DFT results

In on Si's site with added H near the interface of SiO2 on Si0.75Ge0.25(001) strained to Si, 3.5 Å into the Si0.75Ge0.25 from interface 1 | hybrid DFT (HSE06) (remark: one site in one model; not checked against measurements) | H dissociation energy to an interstitial site 8.3 Å into Si0.75Ge0.25, EF at EV of Si0.75Ge0.25 (positive if bound) 1.09 eV | hydrogen binding energy (> 0 if bound) relative to the interstitial 8.3 Å within Si0.75Ge0.25, EF at mid-gap of Si0.75Ge0.25 1.09 eV | binding energy of H (positive for bound) referenced to the H interstitial 8.3 Å deep in Si0.75Ge0.25, EF at the conduction-band minimum of Si0.75Ge0.25 0.17 eV